Calculations on a (100) slab of Sr2In3Bi2 (space group C2/m, No. 12) (5.6-Å-thick slab) with MS1 (remark: doubtful) yield a WF of 3.33 eV. Calculations on the (110) surface of Hf2TaRu (space group P4/mmm) (4.5 Å film) with MS1 (remark: doubtful: it includes the strain energy of another functional's geometry) yield a surface energy σ of 1.95 J/m2. With BEEF-vdW, we obtain for a neutral Se vacancy (6-fold site) in a sheet of Sb3Se4 (cell size N_atoms = 28) (remark: doubtful: the average over energy may be far from the value at the Fermi level itself, and can even change the other way) an average DOS within approximately ±0.4 eV of the Fermi level of 0.225 states/eV per atom. Calculations on substitutional Cd on the Na site in Fr2NaRhF6 (space group Fm-3m, No. 225) (substituted fraction x = 1/4) with HSE06 (remark: doubtful: a hybrid seldom loses a moment, so this one has probably kept a false state from its start) yield a calculated maximum gap around the Fermi energy of 2.705 eV, a calculated ε(lowest unoccupied) − ε(highest occupied) of 0.000 eV, a net spin magnetization integrated over the cell of 0.000 Bohr magnetons and a largest local magnetic moment (spin contribution) of 0.000 Bohr magnetons. Calculations on a (110) slab of ordered YIn0.2Al0.8 (space group P4/mmm, No. 123) (10.1-Å-thick slab) with HSE06 yield a calculated band gap of 0.00 eV. With HSE06, we obtain for Cu4Ge2SeS5 (space group P1) a formation energy from the elements of -0.42 eV atom⁻¹. With SCAN+rVV10, we obtain for CdHgS2 (space group R-3m) a calculated maximum gap around the Fermi energy of 0.983 eV and a calculated ε(lowest unoccupied) − ε(highest occupied) of 0.983 eV. With r2SCAN, we obtain for Pd2Ga2Al (space group P-3m1, No. 164) a formation energy from the elements of -0.64 eV atom⁻¹.